[transition-state theory on RPBE//r²SCAN+rVV10] silanol-terminated SiO2(101) in the α-cristobalite structure, α_OH = 4.9 OH/nm² (single silanols only), reaction O-VCl3* + H2O → O-VCl2(OH)* + HCl (co-reactant's ligand exchange; following O-H* + VCl4 → O-VCl3* + HCl; the grafted V is bonded to one O and one OH of the surface), 1.63 nm² cell (remark: r2SCAN+rVV10 missed its lab check on barriers): log10 of the rate constant in s⁻¹ from the adsorbed state at 400 °C = 8.6
[HSE06 on r²SCAN geometries] indium zinc oxide (amorphous, 1 In per 3 Zn), O atom (bonded to 2 In and 2 Zn; 3.86 Å from the defect) at interstitial H (charge -1; as a hydroxyl; nearest metals Zn at 2.3 Å, Zn at 2.4 Å, Zn at 2.4 Å, In at 2.7 Å and Zn at 2.8 Å) (remark: such values missed their lab check; a learned potential made the glass; it may ionize in a larger cell; metals trap two of the electrons, and in HSE06 such forms are almost never as stable as charge +1; includes a lasting rearrangement of the glass): C_Q (e²qQ/h) of ¹⁷O = 3.03 MHz
[DFT-r2SCAN] F diffusion along the coincidence interface of Ru(0001) with Si-terminated 3C-SiC(111), matched at 4:3 surface cells, rotated by 30°, SiC strained by 1.4% and 1.4% (remark: this method missed its lab check; an idealized interface): substitutional fluorine energy relative to the most stable fluorine state there = 0.00 eV, relative energy of interstitial F, referenced to the most stable F state there = 0.93 eV
[DFT-HSE06] C on Si's site near the interface of nitrided SiO2 on the polar faces of 4H-SiC, 0.9 Å into the amorphous SiO2 from interface 2, the C face, (000-1), of 4H-SiC against nitrided SiO2, at a site bonded to 1 C + 3 O, Fermi level at the VBM of 4H-SiC, against graphite and Si (remark: one site in one model; includes a wider rearrangement of the stack; its depth differs with its charge; not checked against measurements): E_form(q = -2) = 11.91 eV
[LAK on r²SCAN geometries] gallium zinc oxide (amorphous, 1 Ga per 5 Zn), O atom (bonded to 1 Ga and 2 Zn; 3.70 Å from the defect) at an O vacancy (charge 0; the missing O was bonded to 4 Zn; nearest metals Zn at 1.5 Å, Zn at 1.8 Å, Zn at 1.9 Å, Zn at 2.5 Å and Zn at 3.3 Å) (remark: such values missed their lab check; a learned potential made the glass): C_Q (e²qQ/h) of ¹⁷O = 4.94 MHz
[RPBE ΔSCF on r²SCAN+rVV10 geometries] adsorbate-free Mo(110), O atom (bonded to C and Hf, and to Mo of the surface; one of 3 alike) of intact adsorbed Hf(OiPr)4, coverage 0.65 per nm² (remark: not checked against measurements): core-level O 1s binding-energy shift (relative to O bonded to C and Hf in gaseous Hf(OiPr)4, after adding the adsorbate-free surface's work function) = -0.49 eV
[r²SCAN molecular dynamics] Si(110) with one H on every top Si atom and 3.2 per nm² of further H added, recoil ejection of SiH3 from the surface, kick along the outward normal to the group SiH3 as a whole, which has 1 Si-Si bond to the surface and whose Si lies 0.91 Å below the highest atom, 1.25 nm² cell at 0 K (remark: this method missed its lab check on differences between elements' cohesive energies; the threshold for a recoil of one of its atoms alone could be quite different): threshold energy for recoil ejection = 3.99 eV, threshold recoil energy divided by the unrelaxed removal energy = 1.38
[ωB97M-V//ωB97X-D3(BJ)] abstraction SiH2I2(g) + NH2(g) → SiHI2(g) + NH3(g): Eckart tunneling correction factor for the highest transition state at 100 °C = 1.5, Eckart tunneling correction factor for the highest transition state at 200 °C = 1.3, Eckart tunneling correction factor for the highest transition state at 300 °C = 1.2, Eckart tunneling correction factor for the highest transition state at 400 °C = 1.1
[LAK on r²SCAN geometries] In-Ga-Zn oxide (amorphous, 4:1:1 metal atomic ratio), Zn atom (bonded to 4 O; 3.43 Å from the defect) at an O vacancy holding one H (charge +1; as H on metal; the missing O was bonded to 3 In; nearest metals In at 2.1 Å, In at 2.3 Å, In at 2.5 Å, In at 3.1 Å and In at 3.2 Å) (remark: such values missed their lab check; a learned potential made the glass): ⁶⁷Zn quadrupole coupling C_Q (eQV_zz/h) = -26.5 MHz
[r²SCAN+rVV10//rev-vdW-DF2] OOH on O-precovered Rh(111) (11.9 O/nm²), 1.01 nm² cell (remark: the same calculation in rev-vdW-DF2 missed its lab check on clean surfaces; the layer rearranges into a higher form than its reference, and a lower one may exist; an adsorbed state may be short-lived; a bond is so stretched that an adsorbate may be little more than its pieces; includes a transfer of charge that depends on the cell, and is probably overstated; the slab's lower magnetic state isn't used): adsorption energy difference from the bare surface (positive if weaker) = 0.69 eV
[rev-vdW-DF2] adsorbed Ru(CH3C(O)CHC(CH2)O) on RuAl(110) with mixed Al/Ru termination: shortest Ru_ads–Ru_surf distance = 2.31 angstrom, minimum bond length from adsorbed-species ruthenium to surface aluminum = 2.43 angstrom, minimum bond length from adsorbed-species carbon to surface ruthenium = 2.17 angstrom, minimum bond length from adsorbed-species oxygen to surface aluminum = 1.91 angstrom, minimum bond length from adsorbed-species oxygen to surface ruthenium = 2.24 angstrom, length of the longest C-C bond within the adsorbed species = 1.50 angstrom
[r²SCAN+rVV10//rev-vdW-DF2] surface reaction N2O_ads → N2_ads + O_ads on Ir(111) with 2.9 × 10¹⁴ cm⁻² of preadsorbed CH2CHCH2, 1.03 nm² cell (remark: the same calculation in rev-vdW-DF2 missed its lab check on clean surfaces' barriers): E_TS − E_IS, with the adsorbed reactant as initial state = 0.04 eV, activation energy of the reverse reaction from the separately adsorbed products = 2.11 eV, apparent activation energy relative to the gas-phase reactant = -1.19 eV, transition-state energy relative to that on the clean surface, both referenced to the gas phase = -0.49 eV
[r²SCAN+rVV10] amorphous hydrogenated silicon-rich nitride (SiN:H) with 13 atomic percent hydrogen (simulation cell Si52N56H16), reaction Si-H + HCl → Si-Cl + H2 of one molecule with one Si-H bond, at one 1.49 Å bond picked as typical, with the attacked Si bonded to 1 H, 1 N and 2 Si, and the leaving H to 1 Si, in the product (remark: the glass is a bond-switching model): internuclear distance r between the attacked silicon and the chlorine of the attacking molecule = 2.10 angstrom
[r²SCAN on HSE06 geometries] BN (space group F-43m), Cr on B's site, charge -2, spin 5/2, about Td symmetry, nucleus: B with 4 N at 1.48 to 1.59 Å, 2.58 Å from the atom with the most spin, mean of 12 alike: C_Q(¹¹B) = -0.79 MHz, spin density integrated over the atom's Voronoi cell = 0.038 electrons
[ωB97M-V/SMD//B3LYP-D4] intermediate 1 for oxidative attack of H2O2 on the In-P bond of In(OH)2(H2O)-PH2 (InP model cluster) in aqueous solution, 2 further explicit waters, etchant at 1 mol/L, multistep oxidation; at this point: with the bond whole and no new group other than water on the metal after the oxidant has split: WBI of the In–P bond to the leaving group = 0.69, intrinsic atomic orbital partial charge on the central indium atom = 1.38 e, intrinsic atomic orbital (IAO) charge of the departing phosphorus = 0.87 e
[DFT-HSE06] N_O near the a-HfO2/a-InGaZn4O7 interface, 1.9 Å into the amorphous InGaZn4O7 from interface 2, at a site bonded to 1 Ga + 1 In + 2 Zn (remark: one site in one model; a metastable level; the glass itself may hold the carrier; a nearby site is lower; a lower state of another sort isn't counted; includes a wider rearrangement of the stack; not converged with the cell's size; this method missed its lab check): (+4/+3) charge transition level above the VBM of amorphous HfO2 = 1.86 eV, E_C − E_t (+4/+3, a-HfO2) = 3.69 eV
[ωB97M-V//r²SCAN+rVV10] uncovered (110) surface of TiO2 in the rutile structure, ligand transfer O* + COF2 → O-COF* + F*, which hands F to a top Ti atom (originally bonded to 5 O), 1.15 nm² cell (remark: not checked against measurements; sensitive to the slab's thickness): activation energy from the adsorbed state = 0.97 eV, relative energy of the transition state, with the separated reactants as zero = -0.31 eV, reverse reaction barrier = 2.21 eV
[HSE06 (relaxed in HSE06)] one H atom captured in an O vacancy in a-InSnZnO_x (In:Sn:Zn = 3:1:2), 11 sampled sites that can trap electrons, Fermi level at the conduction band minimum (remark: a learned potential made the glass; not checked against measurements): fraction of sites with stable charge state +1 = 100 %
[DFT-HSE06] corundum (aluminum oxide), calcium–gallium complex (Ca_Al–Ga_Al), charge 0, spin 1/2, about C1 symmetry, nucleus: Al with 6 O at 1.81 to 2.03 Å, 2.0 Å from the atom with the most spin (remark: the isotropic part lacks core polarization): isotropic hyperfine parameter a for ²⁷Al = -14.5 MHz, ²⁷Al anisotropic hyperfine constant b (A∥ = a + 2b) = -0.54 MHz
[DFT-r2SCAN] cubic Sc2O3 (space group Ia-3), Zr on Sc's site next to interstitial H, charge 0, C1 symmetry, local vibrational mode: the highest of 3: change in harmonic wavenumber upon deuteration at the defect's H site = -399.8 cm⁻¹, H/D wavenumber ratio in the harmonic approximation on deuteration of the defect = 1.396
[DFT (LDA)] B/Ta co-substituted anatase TiO2 with 1 B and 1 Ta on the Ti sublattice per 16 f.u., lowest arrangement found, stress-free, space group P1, the ideal anatase cell's axes a ≤ b, single domain at 0 K and fixed strain (remark: the same calculation in r2SCAN+rVV10 missed its lab check; the cell is polar, so this may be a frozen ferroelectric's response): average static permittivity ⟨ε_s⟩ = 39.7, static dielectric constant ε_0 in the a direction = 47.2, static dielectric constant along b = 47.4, static ε_r along c = 24.5
[rev-vdW-DF2] a 5-atom Mg cluster on bare MgO(100), unreacted with the surface (remark: the same calculation in r2SCAN+rVV10 missed its lab check; a larger cell may hold a lower, longer shape): energy of the heaped or upright form relative to the flat-lying form = -0.31 eV
[r²SCAN on HSE06 geometries] wurtzite GaN (space group P63mc), Fe on Ga's site next to interstitial Li, charge +1, spin 5/2, about Cs symmetry, nucleus: Ga with 4 N at 1.94 to 1.95 Å, 3.19 Å from the atom with the most spin: ⁶⁹Ga quadrupole coupling constant = -1.13 MHz, spin density integrated over the atom's Voronoi cell = 0.011 electrons
[DFT-r2SCAN] tantalum mononitride (TaN) (space group P-62m), cleavage along the (0001) plane, ε-phase structure, a cut that shares one atomic plane's atoms between the two sides, with N outermost on one side and Ta and N on the other (remark: not checked against measurements; r2SCAN probably overstates the clean faces' magnetism): Griffith work of fracture after relaxation in a 1×1 in-plane cell (both fracture surfaces together) = 6.69 J/m²